DFT results

## RhPt2Ni2Al5 (P4/mmm), (110) surface, 4.2 Å film
HSE06 results
remark: doubtful: the k-mesh, or the interpolation on it, may be too coarse
work function: 4.91 eV

## B2 cobalt aluminide (Pm3̄m, no. 221)
HSE06 results
near-Fermi-level density of states (DOS, window half-width ≈ 0.4 eV): 0.251 states/eV per atom

## linzhiite (iron disilicide), bismuth substitutional on silicon, substituted fraction x = 1/16
AM05 results
remark: doubtful: it includes the strain energy of another functional's geometry
substitutional energy: 3.88 eV

## L12 Ni3Ge (Pm-3m), Mo substituting for Ge, 25% Mo
r²SCAN results
near-Fermi-level density of states (DOS, window half-width ≈ 0.4 eV): 0.677 states/eV per atom

## ScPtCu(100) surface (I4mm, no. 107), film thickness 8.4 Å
WC results
computed E_gap: 0.00 eV

## In₂PbBr₆ (R3, no. 146), mercury substitutional on indium (site 1 of 2), substituted fraction x = 1/8
SCAN+rVV10 results
remark: doubtful: it includes the strain energy of another functional's geometry
substitutional energy: 2.67 eV

## Pd₂InSb (P6̄m2, no. 187), magnesium substitutional on indium, substituted fraction x = 1/8
r²SCAN results
near-Fermi-level density of states (DOS, window half-width ≈ 0.4 eV): 0.455 states/eV per atom

## Nb₄AuZnC₂ (P6̄m2, no. 187), neutral vacant niobium site (site 2 of 2), pure-element reservoirs, 32-atom supercell
r²SCAN results
E_f: 3.69 eV

## ilmenite-type zinc metastannate(101̄1) surface, film thickness 4.4 Å
r²SCAN results
E_surf: 1.77 J/m2

## SrPbTi2O6 (C2/m)
HSE06 results
computed widest gap in the density of states around E_F: 3.969 eV
computed E_gap (HOMO-LUMO): 3.969 eV
experiment: Pb0.5Sr0.5TiO3 (alloy): optical gap = 3.55 eV (film)

## Na2TeI6 (R-3)
PET-OMat-S+D3(BJ) (machine-learned potential) results
elastic stiffness coefficient c44: 7.58 GPa
highest Γ-point phonon frequency of the simulation cell: 170.3 1/cm
Voigt-Reuss-Hill Poisson ratio ν_VRH: 0.269

## AlPSiS (P3m1, no. 156)
PET-OMat-S+D3(BJ) (machine-learned potential) results
lowest optical phonon frequency at Γ (imaginary shown as negative): 76.33 1/cm

## TaFePt₁₄ (P4/mmm, no. 123)
HSE06 results
largest local magnetic moment (spin contribution): 3.846 μB

## CdHg₄Zn₃Te₈ (Cm, no. 8), antimony substitutional on mercury (site 1 of 4), substituted fraction x = 1/12
r²SCAN results
remark: doubtful
substitutional energy: 1.59 eV

## BaIrCu(100) surface (C2/m, no. 12), film thickness 15.9 Å
MS1 results
work function: 2.38 eV

## Zr₅Te₆ (P3̄m1, no. 164), tungsten substitutional on zirconium (site 2 of 4), substituted fraction x = 1/15
r²SCAN results
lattice parameter a: 11.76 angstrom
unit-cell parameter c: 7.128 angstrom
doped-site bond distance d_avg, averaged over the 6 nearest neighbours: 2.847 angstrom
atomic volume change ΔΩ/Ω_0: -1.347 %